Calculated properties

DFT (LDA) gives wolframite-type gallium orthotantalate (P2/c, No. 13) an enthalpy of formation of -2.83 eV/atom.
OFR2 gives BeB2C2 (Pnnm) an enthalpy of formation of 0.01 eV/atom.
DFT-HSE06 predicts that Zr2InGa (P4/mmm) has an enthalpy of formation of -0.53 eV/atom.
PET-OMat-S (machine-learned potential) predicts that Y2In3Ga3As8 (P3m1) has an enthalpy of formation of -0.42 eV/atom.
PET-OMat-S (machine-learned potential) predicts that La$_{2}$OsPd (Amm2, No. 38) (remark: doubtful: it relaxed to a cell whose proportions differ from the given one's by over 8%) has an enthalpy of formation of -0.34 eV/atom.
RPA@r2SCAN predicts that Hf$_{2}$Co$_{3}$Al (R$\bar{3}$m, No. 166) has an enthalpy of formation of -0.40 eV/atom.
DFT-PBEsol gives SrMnRhP$_{2}$ (I$\bar{4}$m2, No. 119) an enthalpy of formation of -0.95 eV/atom.
WC gives AgBiW$_{2}$O$_{8}$ (silver bismuth tungstate) (I$\bar{4}$, No. 82) an enthalpy of formation of -1.79 eV/atom.
In the lab, AlAsO4 (P3121) shows a formation enthalpy of -1431.1 kJ/mol (298.15 K). DFT (LDA) gives AlAsO4 (P2/c) an enthalpy of formation of -2.22 eV/atom.
MS2 predicts that CdIn$_{5}$ (P4/mmm, No. 123) (remark: doubtful: it includes the strain energy of another functional's geometry) has an enthalpy of formation of 0.02 eV/atom.
r2SCAN+D3(BJ)-ATM predicts that Sr$_{2}$ScAgF$_{8}$ (I4/mmm, No. 139) has an enthalpy of formation of -3.72 eV/atom.
PET-MAD-S 1.6 (machine-learned potential) predicts that HfZr2Rh6Ga3 (Immm) has an enthalpy of formation of -0.93 eV/atom.
optB88-vdW gives In$_{2}$Al$_{2}$AsBi$_{3}$ (R3m, No. 160) an enthalpy of formation of -0.04 eV/atom.
PBEsol+D3(BJ) predicts that KGaGeSeS$_{3}$ (P1, No. 1) has an enthalpy of formation of -0.80 eV/atom.
PET-MAD-S 1.6 (machine-learned potential) gives Ta$_{2}$NbSi$_{2}$C$_{5}$ (P3m1, No. 156) an enthalpy of formation of -0.12 eV/atom.
PET-OMat-S (machine-learned potential) gives Ta$_{5}$W (Cmmm, No. 65) an enthalpy of formation of -0.03 eV/atom.
MS0 gives ScRh2CuB (P4/mmm) (remark: doubtful: the cell isn't fully relaxed) an enthalpy of formation of -0.57 eV/atom.
RPA@r2SCAN predicts that CsRbY$_{2}$O$_{4}$ (P$\bar{6}$m2, No. 187) has an enthalpy of formation of -2.99 eV/atom.
PET-OMAD-S (machine-learned potential) predicts that TiNbGe$_{4}$ (F222, No. 22) has an enthalpy of formation of -0.49 eV/atom.
TM gives Ti$_{2}$AgAl$_{3}$ (Cmmm, No. 65) an enthalpy of formation of -0.34 eV/atom.
rMS-RPBEl gives CaZrSb (P4/nmm, No. 129) (remark: doubtful: it includes the strain energy of another functional's geometry) an enthalpy of formation of -0.79 eV/atom.
DFT (LDA) predicts that FeIr$_{2}$Al$_{3}$ (P4/mmm, No. 123) has an enthalpy of formation of -0.83 eV/atom.
DFT-PBEsol predicts that Li$_{12}$Sb$_{3}$As (Pm$\bar{3}$m, No. 221) has an enthalpy of formation of -0.66 eV/atom.
DFT-HSE06 gives SnVTe$_{4}$ (P$\bar{6}$m2, No. 187) (remark: doubtful: it includes the strain energy of another functional's geometry) an enthalpy of formation of -0.14 eV/atom.
DFT-PBEsol predicts that Ta$_{3}$Ir (Pm$\bar{3}$n, No. 223) has an enthalpy of formation of -0.47 eV/atom.
MACE-MPA-0 (machine-learned potential) predicts that Ca4Nb2Se9 (P63/m) has an enthalpy of formation of -1.25 eV/atom.
TPSS gives Sc$_{3}$Ga (Pm$\bar{3}$m, No. 221) an enthalpy of formation of -0.33 eV/atom.
DFT (LDA) predicts that Sr$_{3}$HgF$_{8}$ (Pm$\bar{3}$m, No. 221) has an enthalpy of formation of -3.53 eV/atom.
BEEF-vdW gives NiCuC$_{4}$N$_{4}$ (Cmcm, No. 63) (remark: doubtful: it relaxed to a cell whose proportions differ from the given one's by over 8%) an enthalpy of formation of 0.35 eV/atom.
AM05 predicts that Ag5InF8 (C2/m) (remark: doubtful: it includes the strain energy of another functional's geometry) has an enthalpy of formation of -1.25 eV/atom.
DFT-PBEsol gives CsRbHfCl4Br2 (I-4m2) an enthalpy of formation of -1.98 eV/atom.
LAK gives Pb$_{3}$Sn$_{2}$Se$_{4}$Te (R3m, No. 160) (remark: doubtful: it includes the strain energy of another functional's geometry) an enthalpy of formation of -0.48 eV/atom.